Calculated properties

Crystal & Symmetry & System & observed & Theory & Remark & E$_{surf}$ [J m⁻²] \\
\hline
PH$_4$Br(100) surface & P4/nmm & - & - & r²SCAN+rVV10 & - & 0.24 \\
MnFe$_2$P$_3$(101) surface & Pnma & - & - & r2SCAN meta-GGA & - & 1.44 \\
NbPO$_5$(001) surface & P4$_2$/m & - & - & r2SCAN meta-GGA & - & 0.56 \\
TiMnOsAl(311) surface & F-43m & - & - & r²SCAN+rVV10 & - & 2.68 \\
TaMn$_6$Pd(113) surface & Amm2 & - & - & r2SCAN meta-GGA & - & 1.89 \\
K$_2$CdO(O$_2$) & Cc & (031) surface plane & - & r²SCAN+rVV10 & may be polar & 0.61 \\
SrCa2LaMnFeNb2O12 & Cc & (010) surface & - & r2SCAN meta-GGA & - & 1.79 \\
Al$_2$O$_3$(010) surface & Cmc2$_1$ & - & Al2O3 (phase not stated): mean surface energy 0.905 J/m² (face) & r2SCAN meta-GGA & - & 1.37 \\
FeCr$_3$O$_8$(221) surface & Cmmm & - & - & r2SCAN meta-GGA & - & 0.93 \\
Cr2GeC MAX phase & P63/mmc & (10-10) surface & - & GGA-PBEsol & - & 1.79 \\
MnFePd$_2$(110) surface & P4/mmm & - & - & r2SCAN meta-GGA & - & 1.76 \\
V$_6$ZnIn(001) surface & P4/mmm & - & - & r2SCAN meta-GGA & - & 1.93 \\
Ag$_2$HgZnCl$_4$(213) surface & I-42m & - & - & r2SCAN meta-GGA & perhaps lowered by a distortion & 0.02 \\
AgInSe$_2$(11-20) surface & P3m1 & - & - & r²SCAN+rVV10 & - & 0.41 \\
Cs$_2$SnGeCl$_6$(111) surface & Fm-3m & - & - & r2SCAN meta-GGA & may be polar & 0.33 \\
Na$_6$Cd$_2$O$_2$(O$_2$)$_3$(10-14) surface & R3m & - & - & r²SCAN+rVV10 & may be polar & 0.89 \\
MnGaAl$_2$As$_4$(112) surface & I-42m & - & - & r2SCAN meta-GGA & - & 0.83 \\
PbZn$_2$O$_4$(010) surface & Imma & - & - & r2SCAN meta-GGA & - & 1.00 \\
CaYMnZrO$_6$(22-3) surface & Cc & - & - & r2SCAN meta-GGA & may be polar & 1.30 \\
Ca$_2$MnAl$_3$(11-23) surface & R-3m & - & - & r2SCAN meta-GGA & - & 1.03 \\
PdTiO$_4$(310) surface & I4$_1$md & - & - & r2SCAN meta-GGA & - & 1.40 \\
Al$_2$V$_3$O$_6$(131) surface & C2/m & - & - & r²SCAN+U & - & 1.28 \\
FeBe$_2$(210) surface & Fd-3m & - & - & r2SCAN meta-GGA & - & 3.05 \\
La$_5$Rh$_3$Se$_2$(01-18) surface & R-3m & - & - & r2SCAN meta-GGA & - & 0.79 \\